Task: estimate the PBE0-D3(BJ) result for gaseous C2H6.
Answer: dipole moment 0.00 D, HOMO energy -9.56 eV, calculated HOMO-LUMO gap 9.49 eV, zero-point energy 196.1 kJ/mol and standard entropy at 298 K 228 J/(mol K)

Task: estimate the ωB97M-V without VV10//ωB97X-D3(BJ) result for gaseous AlH2Et (name: ethyldihydridoaluminium).
Answer: dipole moment 0.75 D